Formula, Symmetry, Theory, Remark, ΔE_mix vs. C2/m Ba3WO6 and C2/m Sr3WO6 [meV/atom]
Ba2SrWO6, "C2/m, no. 12", PET-OMat-S (machine-learned potential), doubtful: the cell and its end members may not have kept one structure, -55.26